| Crystal | System | Functional | Remark | Result |
|---|---|---|---|---|
| the reaction MoCl5* + Si* → MoCl4* + SiCl* on Si-terminated Mo3Si(110) precovered with 8.9 Si per nm² | 1.35 nm² cell | harmonic transition-state theory on optB88-vdW//rev-vdW-DF2 | the same calculation in rev-vdW-DF2 missed its lab check on clean surfaces' barriers; it may split as it lands; may be too fast, as any rise to the separated fragments isn't counted | common logarithm of the rate constant of the forward reaction in s⁻¹ per site, at 200 °C and unit coverages 5.8; common logarithm of the rate constant of the forward reaction in s⁻¹ per site, at 300 °C and unit coverages 7.1; common logarithm of the rate constant of the forward reaction in s⁻¹ per site, at 400 °C and unit coverages 8.0 |
| CH$_3$CH$_2$I(a) → CH$_3$CHI(a) + H(a) on the Mo(110) surface with a preadsorbed bromine density of 5.3 atoms/nm² | slab cell with a surface area of 1.12 nm² | harmonic transition-state theory on r2SCAN+rVV10//rev-vdW-DF2 | the same calculation in rev-vdW-DF2 missed its lab check on clean surfaces' barriers; the layer rearranges into a higher form than its reference, and a lower one may exist; the path may rise further; only an estimate, as no saddle converged; further bonds break past the saddle | base-10 logarithm of the forward reaction rate constant in s⁻¹ at 200 °C -9.4; base-10 logarithm of the forward reaction rate constant in s⁻¹ at 300 °C -5.4; base-10 logarithm of the forward reaction rate constant in s⁻¹ at 400 °C -2.6 |
| the reaction Ir(MeCp)(cod)* → Ir(MeCp)* + cod* on Ir(211) precovered with 7.7 O per nm² | 1.82 nm² cell, cod: 1,5-cyclooctadiene | harmonic transition-state theory on rev-vdW-DF2 | this method missed its lab check on clean surfaces' barriers; an adsorbed state may be short-lived; DFT didn't follow the whole path; may be too fast, as any rise to the separated fragments isn't counted | base-10 logarithm of the forward reaction rate constant in s⁻¹ at 200 °C 0.5; base-10 logarithm of the forward reaction rate constant in s⁻¹ at 300 °C 2.8; base-10 logarithm of the forward reaction rate constant in s⁻¹ at 400 °C 4.3 |
| fragmentation of Si(CH$_3$)$_2$(OC(CH$_3$)(CHC(CH$_3$)(O))) adsorbed on Pt(111) into the surface species Si(CH$_3$)$_2$ and 2,4-pentanedionate | acac: acetylacetonate | harmonic transition-state theory on optB88-vdW//rev-vdW-DF2 | the same calculation in rev-vdW-DF2 missed its lab check on barriers | base-10 logarithm of the forward reaction rate constant in s⁻¹ at 200 °C 7.1; base-10 logarithm of the forward reaction rate constant in s⁻¹ at 300 °C 8.4; base-10 logarithm of the forward reaction rate constant in s⁻¹ at 400 °C 9.3; log10(k$_{rev}$/s⁻¹) at 300 °C, per site at unit coverages 12.8 |
| reaction Rh(EtCp)(chd)* → Rh(EtCp)* + chd* on Rh(211) | chd: 1,3-cyclohexadiene | harmonic transition-state theory on r2SCAN+rVV10//rev-vdW-DF2 | the same calculation in rev-vdW-DF2 missed its lab check on barriers; an adsorbate's ring lies on the surface, and has nearly left its metal; DFT didn't follow the whole path; the slab's lower magnetic state isn't used | base-10 logarithm of the forward reaction rate constant in s⁻¹ at 200 °C 12.2; base-10 logarithm of the forward reaction rate constant in s⁻¹ at 300 °C 12.5; base-10 logarithm of the forward reaction rate constant in s⁻¹ at 400 °C 12.7; log10(k$_{rev}$/s⁻¹) at 300 °C, per site at unit coverages -3.4 |
| the reaction SiH4* + Cl* → SiH3* + HCl* on Si-terminated NiSi2(111) precovered with 9.5 Cl per nm² | 1.15 nm² cell | harmonic transition-state theory on rev-vdW-DF2 | this method missed its lab check on clean surfaces' barriers; the surface itself rearranges; the barrier may be too high, as the path starts above the reactants' lowest state; the layer rearranges into a higher form than its reference, and a lower one may exist | common logarithm of the rate constant of the forward reaction in s⁻¹ per site, at 200 °C and unit coverages -20.2; common logarithm of the rate constant of the forward reaction in s⁻¹ per site, at 300 °C and unit coverages -14.9; common logarithm of the rate constant of the forward reaction in s⁻¹ per site, at 400 °C and unit coverages -11.2 |
| reaction Ni(dmap)2* → Ni(dmap)* + dmap* on Ni/Si-terminated NiSi(111) precovered with 2.6 Si per nm² | 1.54 nm² cell, dmap: 1-dimethylamino-2-propoxide | harmonic transition-state theory on RPBE//rev-vdW-DF2 | the path may rise further; only an estimate, as no saddle converged; may be too fast, as any rise to the separated fragments isn't counted | base-10 logarithm of the forward reaction rate constant in s⁻¹ at 200 °C 6.7; base-10 logarithm of the forward reaction rate constant in s⁻¹ at 300 °C 7.6; base-10 logarithm of the forward reaction rate constant in s⁻¹ at 400 °C 8.3; log10 of the probability of reaction per surface impingement from the gas at 300 °C -8.6 |
| loss of one Br atom from adsorbed SiH$_2$Br to the surface, forming SiH$_2$* and Br*, on Si-terminated Mo$_5$Si$_3$(110) | - | harmonic transition-state theory on rev-vdW-DF2 | this method missed its lab check on barriers | base-10 logarithm of the forward reaction rate constant in s⁻¹ at 200 °C 5.1; base-10 logarithm of the forward reaction rate constant in s⁻¹ at 300 °C 6.4; base-10 logarithm of the forward reaction rate constant in s⁻¹ at 400 °C 7.4; log10(k$_{rev}$/s⁻¹) at 300 °C, per site at unit coverages 3.6 |
| dissociation step *SiClCH3 → *CH3 + *SiCl on the (0001) facet of Ti5Si3 terminated by both Si and Ti | - | harmonic transition-state theory on optB88-vdW//rev-vdW-DF2 | the same calculation in rev-vdW-DF2 missed its lab check on barriers; the program warned about an electronic state | base-10 logarithm of the forward reaction rate constant in s⁻¹ at 200 °C 0.2; base-10 logarithm of the forward reaction rate constant in s⁻¹ at 300 °C 2.6; base-10 logarithm of the forward reaction rate constant in s⁻¹ at 400 °C 4.3; log10(k$_{rev}$/s⁻¹) at 300 °C, per site at unit coverages 1.0 |
| the reaction Al(CH3CH(CH2)CH3)3* → Al(CH3CH(CH2)CH3)2* + CH3CH(CH2)CH3* on Al-terminated RuAl(100) precovered with 1.9 acac per nm² | 1.61 nm² cell, acac: acetylacetonate | harmonic transition-state theory on RPBE//rev-vdW-DF2 | the barrier may be too high, as the path starts above the reactants' lowest state; only an estimate, as no saddle converged; may be too fast, as any rise to the separated fragments isn't counted; the reactant is unbound in this method, so this means little | base-10 logarithm of the forward reaction rate constant in s⁻¹ at 200 °C 4.5; base-10 logarithm of the forward reaction rate constant in s⁻¹ at 300 °C 5.9; base-10 logarithm of the forward reaction rate constant in s⁻¹ at 400 °C 6.8 |
| the reaction Al(N(CH3)2)* + H* → Al* + HN(CH3)2* on Al-terminated NiAl(100) | - | harmonic transition-state theory on r2SCAN+rVV10//rev-vdW-DF2 | the same calculation in rev-vdW-DF2 missed its lab check on barriers; the saddle is only one stage's, and another may be higher; DFT didn't follow the whole path | common logarithm of the rate constant of the forward reaction in s⁻¹ per site, at 200 °C and unit coverages -1.6; common logarithm of the rate constant of the forward reaction in s⁻¹ per site, at 300 °C and unit coverages 1.2; common logarithm of the rate constant of the forward reaction in s⁻¹ per site, at 400 °C and unit coverages 3.1; log10(k$_{rev}$/s⁻¹) at 300 °C, per site at unit coverages 3.9 |
| the reaction dmap* + H2O2* → Hdmap* + OOH* on Cu(111) | Hdmap: 1-dimethylamino-2-propanol, dmap: 1-dimethylamino-2-propoxide | harmonic transition-state theory on RPBE//rev-vdW-DF2 | - | common logarithm of the rate constant of the forward reaction in s⁻¹ per site, at 200 °C and unit coverages 10.8; common logarithm of the rate constant of the forward reaction in s⁻¹ per site, at 300 °C and unit coverages 11.0; common logarithm of the rate constant of the forward reaction in s⁻¹ per site, at 400 °C and unit coverages 11.1; log10(k$_{rev}$/s⁻¹) at 300 °C, per site at unit coverages 12.2 |